a free-standing ZrO2 slab (parent phase: monoclinic P21/c, orientation: (-111), cation layers: 6) (bare, doped with 1 Al for Zr and 1 F for O per 44 Å² cell, dopants in the middle layers) was studied in r2SCAN+rVV10 (remark: not checked against measurements), where its shortest distance from Al to F equals 1.90 Å and its mean change in the bond vectors far from the dopants equals 0.04 Å.